First-principles data

formula & system & theory & remark & quadrupole coupling C_Q of ⁷¹Ga [MHz] & field-gradient asymmetry η \\
\hline
non-crystalline Ga-Zn oxide of metal composition Ga:Zn = 5:1 & Ga atom (bonded to 4 O; 2.47 Å from the defect) at an O vacancy with one H 4.0 Å away (charge +1; as H on metal; the missing O was bonded to 3 Ga; the metals nearest to the vacant site are Ga at 1.7 Å, Ga at 2.1 Å, Ga at 2.4 Å, Ga at 3.0 Å and Ga at 3.4 Å) & r2SCAN meta-GGA & such values missed their lab check; a learned potential made the glass; includes a lasting rearrangement of the glass; the sign means little, as η is near 1 & 16.0 & 0.93 \\